Simulation summary

At the r²SCAN level, an O atom (bonded to 2 Ga and 1 Zn; 3.54 Å from the defect) at interstitial H (charge +1; as a hydroxyl; nearest metals Ga at 2.3 Å, Ga at 2.7 Å, Zn at 2.7 Å, In at 2.8 Å and Zn at 3.0 Å) in a-InGaZnO₄ cooled at a rate of 270 × 10¹² K/s (remark: such values missed their lab check; a learned potential made the glass) shows a ¹⁷O QCC (C_Q) of 5.03 MHz and an asymmetry parameter η of the electric field gradient tensor of 0.19.